DFT results

Ba3 Ca4 Si2 Sn2 Sr1 (Pm), 1/1 SL / r2SCAN / ΔH<sub>f</sub>: -0.67 eV atom⁻¹
Nb4Pt (R-3m) / PET-MAD-S 1.6 (machine-learned potential) / K<sub>0</sub>: 159 GPa